Simulation summary

Crystal, Space group, Case, Theory, Ionization potential (IP) [eV]
Ge2SiC(11-20) surface, P3m1, d_slab = 3.6 Å, PBE+D3(BJ), 4.40
ScInN2(010) surface, Pmmn, d_slab = 9.2 Å, r²SCAN, 4.20